* AB-type thermal ALD of Ru on Ru(0001) (A = Ru(EtCp)2, B = O₃), doses: 10 Pa for 2 s then 100 Pa for 10 s, with 5 s purges: a mean-field microkinetic model on r²SCAN+rVV10//rev-vdW-DF2 (worse than guessing on published processes) (remark: this model missed its lab check; the model has no sink for the precursor's carbon, so any that stays limits growth; self-limited growth) net growth per cycle of ruthenium at a deposition temperature of 400 °C 1.4 atoms/nm²
* thermal ALD of RuSi on Ru/Si-terminated CsCl-type RuSi(110) from Ru(dmbd)(CO)3, then Si2H6, doses: 10 Pa for 2 s then 100 Pa for 10 s, with 5 s purges, dmbd: 2,3-dimethylbutadiene: a mean-field microkinetic model on optB88-vdW//rev-vdW-DF2 (worse than guessing on published processes) (remark: this model missed its lab check; growth from the precursor alone may be false; the model has no sink for the precursor's carbon, so any that stays limits growth; no growth of RuSi, with solid C favoured; that may be false, as this functional puts deposition too far uphill) net growth per cycle of ruthenium at a deposition temperature of 200 °C 0.00 atoms/nm², net growth per cycle of silicon at a deposition temperature of 200 °C 0.00 atoms/nm², net growth per cycle of ruthenium at a deposition temperature of 300 °C 0.00 atoms/nm², net growth per cycle of silicon at a deposition temperature of 300 °C 0.00 atoms/nm², net growth per cycle of ruthenium at a deposition temperature of 400 °C 0.00 atoms/nm², net growth per cycle of silicon at a deposition temperature of 400 °C 0.00 atoms/nm²